Calculated properties

Within vdW-DF-C09, cubic ScInNa$_{2}$F$_{6}$ in Fm$\bar{3}$m is found to have a harmonic average of the effective mass of holes over crystal directions of 0.953 m0.
monoclinic Zn$_{7}$MgO$_{8}$ in Pm (-1.5% uniaxial strain along [001]) was studied in WC, where its harmonic average of the effective mass of holes over crystal directions equals 0.560 m0.
orthorhombic TiZrSn$_{2}$O$_{6}$ in Pmm2 was studied in PBE, where its harmonic average of the effective mass of holes over crystal directions equals 0.546 m0.
La2YAlO6 in R-3 was studied in PBEsol, where its harmonic average of the effective mass of holes over crystal directions equals 1.394 m0.
Within rev-vdW-DF2, monoclinic SnPb$_{3}$O$_{4}$ in Pm (-2% biaxial strain in the (001) plane) (remark: doubtful) is found to have a harmonic average of the effective mass of holes over crystal directions of 2.323 m0.
ZrCl4 in P2/c (+2.4% shear strain between [001] and [010]) was studied in PBE+D3(BJ) (remark: doubtful), where its harmonic average of the effective mass of holes over crystal directions equals 1.831 m0.
periclase (MgO) (-3% uniaxial strain along [111]) was studied in PBEsol+D3(BJ), where its harmonic average of the effective mass of holes over crystal directions equals 0.848 m0, its E(ε) − E(0) equals 8.926 meV per atom and its uniaxial stress (+ tensile, − compressive) equals -10.15 GPa.
Within PBE, AlGaO3 in R32 (remark: doubtful) is found to have a harmonic average of the effective mass of holes over crystal directions of 1.530 m0.